DFT results

When orthorhombic Ba1 Ir1 Sr3 (No. 36) is calculated with r2SCAN+rVV10, the electric field gradient (EFG) Vzz at barium nuclei is 3.30 ×10²¹ V/m², the quadrupole asymmetry parameter for barium is 0.23, the magnitude of e²qQ/h at the Ba site is 18.9 MHz, the position of the highest-frequency peak in the barium NQR spectrum is 9.51 MHz, the electric field gradient (EFG) Vzz at iridium nuclei is 12.1 ×10²¹ V/m² and the quadrupole asymmetry parameter for iridium is 0.20.
When orthorhombic Ga3 Ir1 Sr1 (No. 63) is calculated with r²SCAN, the electric field gradient (EFG) Vzz at iridium nuclei is -9.30 ×10²¹ V/m² and the quadrupole asymmetry parameter for iridium is 0.78.
We ran r²SCAN on Sc4Pt2Ga (R-3m) and found that its electric field gradient (EFG) Vzz at platinum nuclei is -1.54 ×10²¹ V/m² and its quadrupole asymmetry parameter for platinum is 0.00.
When tetragonal Pt1 Sn3 Sr1 (No. 107) is calculated with r²SCAN, the electric field gradient (EFG) Vzz at platinum nuclei is -6.41 ×10²¹ V/m² and the quadrupole asymmetry parameter for platinum is 0.00.
When tetragonal Au1 Br8 Tl5 (No. 82) is calculated with r2SCAN+rVV10, the electric field gradient (EFG) Vzz at gold nuclei is 1.70 ×10²¹ V/m², the quadrupole asymmetry parameter for gold is 0.00, the magnitude of e²qQ/h at the Au site is 22.5 MHz and the position of the highest-frequency peak in the gold NQR spectrum is 11.3 MHz.
We ran r2SCAN+rVV10 on trigonal Hg1 I1 In1 Te1 (No. 156) and found that its electric field gradient (EFG) Vzz at mercury nuclei is -24.9 ×10²¹ V/m², its quadrupole asymmetry parameter for mercury is 0.00, its magnitude of e²qQ/h at the Hg site is 233 MHz and its position of the highest-frequency peak in the mercury NQR spectrum is 116 MHz.
When monoclinic In2 Ir1 Sr2 (No. 12) is calculated with r²SCAN, the electric field gradient (EFG) Vzz at iridium nuclei is -12.8 ×10²¹ V/m², the quadrupole asymmetry parameter for iridium is 0.00, the magnitude of e²qQ/h at the Ir site is 252 MHz and the position of the highest-frequency peak in the iridium NQR spectrum is 126 MHz.
We ran r2SCAN+rVV10 on triclinic C9H6AuClN3PS3 (No. 2) and found that its electric field gradient (EFG) Vzz at gold nuclei is -55.7 ×10²¹ V/m², its quadrupole asymmetry parameter for gold is 0.18, its magnitude of e²qQ/h at the Au site is 737 MHz and its position of the highest-frequency peak in the gold NQR spectrum is 371 MHz.
When rhombohedral Ir1 Pd2 Ru1 (No. 160) is calculated with r²SCAN, the electric field gradient (EFG) Vzz at iridium nuclei is 6.65 ×10²¹ V/m² and the quadrupole asymmetry parameter for iridium is 0.00.
When tetragonal Cd1 Hg2 (No. 139) is calculated with r²SCAN, the electric field gradient (EFG) Vzz at mercury nuclei is -24.2 ×10²¹ V/m², the quadrupole asymmetry parameter for mercury is 0.00, the magnitude of e²qQ/h at the Hg site is 226 MHz and the position of the highest-frequency peak in the mercury NQR spectrum is 113 MHz.
We ran r²SCAN on monoclinic Cu3 Ga1 Pt2 (No. 15) and found that its electric field gradient (EFG) Vzz at platinum nuclei is -24.4 ×10²¹ V/m² and its quadrupole asymmetry parameter for platinum is 0.40.
We ran r2SCAN+rVV10 on K4Au2SbP (Amm2) and found that its electric field gradient (EFG) Vzz at gold nuclei is -52.6 ×10²¹ V/m², its quadrupole asymmetry parameter for gold is 0.07, its magnitude of e²qQ/h at the Au site is 696 MHz and its position of the highest-frequency peak in the gold NQR spectrum is 348 MHz.
We ran r2SCAN+rVV10 on monoclinic Au1 La2 Te4 (No. 11) and found that its electric field gradient (EFG) Vzz at gold nuclei is 16.1 ×10²¹ V/m², its quadrupole asymmetry parameter for gold is 0.41, its magnitude of e²qQ/h at the Au site is 213 MHz and its position of the highest-frequency peak in the gold NQR spectrum is 109 MHz.
When SrAgAuZn2 (Imm2) is calculated with r²SCAN, the electric field gradient (EFG) Vzz at gold nuclei is -16.2 ×10²¹ V/m², the quadrupole asymmetry parameter for gold is 0.27, the magnitude of e²qQ/h at the Au site is 214 MHz and the position of the highest-frequency peak in the gold NQR spectrum is 108 MHz.
When monoclinic Au1 Rb1 S3 Zr1 (No. 11) is calculated with r2SCAN+rVV10, the electric field gradient (EFG) Vzz at rubidium nuclei is 4.47 ×10²¹ V/m², the electric field gradient (EFG) Vzz at gold nuclei is 23.6 ×10²¹ V/m² and the quadrupole asymmetry parameter for gold is 0.10.
We ran r²SCAN on monoclinic Ag2 Ir1 La8 (No. 12) and found that its electric field gradient (EFG) Vzz at iridium nuclei is 9.70 ×10²¹ V/m², its quadrupole asymmetry parameter for iridium is 0.60, its magnitude of e²qQ/h at the Ir site is 191 MHz and its position of the highest-frequency peak in the iridium NQR spectrum is 101 MHz.
We ran r2SCAN+rVV10 on tetragonal double perovskite Cs2AgAuCl6 and found that its electric field gradient (EFG) Vzz at gold nuclei is -4.67 ×10²¹ V/m², its quadrupole asymmetry parameter for gold is 0.00, its magnitude of e²qQ/h at the Au site is 61.7 MHz and its position of the highest-frequency peak in the gold NQR spectrum is 30.9 MHz.
When tetragonal Pd1 Pt1 Sr4 (No. 123) is calculated with r²SCAN, the electric field gradient (EFG) Vzz at platinum nuclei is -0.63 ×10²¹ V/m² and the quadrupole asymmetry parameter for platinum is 0.00.
We ran r²SCAN on tetragonal Ir2 Nb1 Sr1 Ta1 (No. 119) and found that its electric field gradient (EFG) Vzz at iridium nuclei is -27.7 ×10²¹ V/m², its quadrupole asymmetry parameter for iridium is 0.04, its magnitude of e²qQ/h at the Ir site is 547 MHz and its position of the highest-frequency peak in the iridium NQR spectrum is 274 MHz.
When CaPtGe2 (Cmcm) is calculated with r²SCAN, the electric field gradient (EFG) Vzz at platinum nuclei is -16.1 ×10²¹ V/m² and the quadrupole asymmetry parameter for platinum is 0.62.
When La5Ir2O12 (C2/m) is calculated with r²SCAN, the electric field gradient (EFG) Vzz at iridium nuclei is -13.2 ×10²¹ V/m², the quadrupole asymmetry parameter for iridium is 0.24, the magnitude of e²qQ/h at the Ir site is 261 MHz and the position of the highest-frequency peak in the iridium NQR spectrum is 132 MHz.
We ran r²SCAN on rhombohedral Ag1 Au1 Ga2 Sc4 (No. 166) and found that its electric field gradient (EFG) Vzz at gold nuclei is 2.59 ×10²¹ V/m², its quadrupole asymmetry parameter for gold is 0.00, its magnitude of e²qQ/h at the Au site is 34.2 MHz and its position of the highest-frequency peak in the gold NQR spectrum is 17.1 MHz.
We ran r²SCAN on monoclinic Pd1 Pt1 Y2 (No. 11) and found that its electric field gradient (EFG) Vzz at platinum nuclei is -14.9 ×10²¹ V/m² and its quadrupole asymmetry parameter for platinum is 0.85.
We ran r²SCAN on tetragonal Ge1 La1 Pt1 Si2 (No. 107) and found that its electric field gradient (EFG) Vzz at lanthanum nuclei is 0.32 ×10²¹ V/m², its magnitude of e²qQ/h at the La site is 1.62 MHz, its position of the highest-frequency peak in the lanthanum NQR spectrum is 0.347 MHz, its electric field gradient (EFG) Vzz at platinum nuclei is 1.18 ×10²¹ V/m² and its quadrupole asymmetry parameter for platinum is 0.00.